compound & space group & case & theory & remark & activation energy for Nb-vacancy-mediated diffusion at equilibrium under Nb-rich conditions, referenced to the most stable site [eV] & N-rich equilibrium activation enthalpy of diffusion via V_Nb, with its most stable site as the zero of energy [eV] \\
\hline
Nb2N & P-31m & dissolved Hf, rich limits set by the pure elements or spontaneous vacancies, ignoring other compounds & PBEsol on r2SCAN geometries & the same calculation in r2SCAN missed its lab check & 6.38 & 4.77 \\
Nb4N3 & I4/mmm & dissolved Zn, rich limits set by the pure elements or spontaneous vacancies, ignoring other compounds & PBEsol on r2SCAN geometries & the same calculation in r2SCAN missed its lab check & 5.48 & 3.44 \\